Simulation summary

Y₄Cu₃AgSn₂ in Cm, No. 8; DFT (PBEsol) (remark: doubtful: the cell and its end members may not have kept one structure); alloy formation enthalpy from the Cmmm parent compounds Y₂Cu₂Sn and Y₂Ag₂Sn 11.95 meV/atom